Simulation summary

Formula; Symmetry; System; Method; Result
hexagonal SnPtLa; P-6m2; (11-20) in-plane biaxial strain of -1.2%; rMS-RPBEl; "density of states within about 0.2 eV of the Fermi level 0.494 states/eV per atom; mean Fermi velocity 4.515 10⁵ m/s; energy relative to the unstrained cell 1.733 meV/atom; mean in-plane stress, positive in tension -0.947 GPa"
monoclinic TiTaZrSi6; P2; -; DFT-HSE06; density of states within about 0.2 eV of the Fermi level 0.232 states/eV per atom
MoRu4Co; R3; -0.8% biaxial strain in the (0001) plane; DFT (LDA); density of states within about 0.2 eV of the Fermi level 1.212 states/eV per atom
cubic Mo2TaTi; Fm-3m; -; DFT (LDA); "density of states within about 0.2 eV of the Fermi level 1.096 states/eV per atom; mean Fermi velocity 5.226 10⁵ m/s; shear modulus (Hill average) 51.33 GPa; Young's modulus (Hill average) 143.1 GPa; elastic constant C11 330.0 GPa; elastic constant C12 172.9 GPa"